Calculated properties

Formula  Symmetry  System  Functional  Average DOS within approximately ±0.4 eV of the Fermi level [states/eV per atom]
PtNiAg2Al6  #8  silicon on the aluminum site (Si_Al) (next to 3 Ag, 6 Al, 1 Ni and 1 Pt), 5.56% Si doping  LDA  0.235